[DFT-PBEsol] MoSi2 (I4/mmm, #139), Ta dopant on a Si site (Ta_{Si}) (remark: not checked against measurements): formation energy above that of the most favorable Ta site, at the Mo-rich extreme where the formation energy of a native defect falls to zero = 0.00 eV, formation energy above that of the most favorable Ta site, at the Si-rich extreme where the formation energy of a native defect falls to zero = 7.04 eV, formation energy above that of the most favorable Ta site, for chemical potentials at the middle of their allowed range = 2.72 eV